First-principles data

Formula & Space group & System & Theory & Result & lab value \\
\hline
lead metasilicate & Pm-3m & - & LDA & lowest optical-branch frequency at the BZ center (negative for an imaginary mode) 150.0 cm-1; mean high-frequency relative permittivity 5.905; n$_{avg}$ (long-wavelength limit, mean over directions) 2.430; extraordinary minus ordinary refractive index 0.000 & PbSiO3 (alamosite, P2/c): size of the birefringence 0.021 (single crystal, at 589 nm); PbSiO3 (monoclinic): refractive index 1.961 (at 589 nm, anisotropic crystal) \\
tantalum phosphide & I4$_1$md & +1.6% (001) biaxial strain & vdW-DF2 & lowest optical-branch frequency at the BZ center (negative for an imaginary mode) 121.4 cm-1 & - \\
Rb$_2$NaBeF$_6$ & Fm-3m & - & PBEsol & lowest optical-branch frequency at the BZ center (negative for an imaginary mode) 98.41 cm-1 & - \\
B$_4$PAsSb$_2$ & Pmm2 & P = 12 GPa & r²SCAN & lowest optical-branch frequency at the BZ center (negative for an imaginary mode) 112.7 cm-1; average lattice thermal conductivity at 300 K 199.2 W/(m K); Tr(κ$_L$)/3 at 300 K with zero isotopic mass variance 239.2 W/(m K) & - \\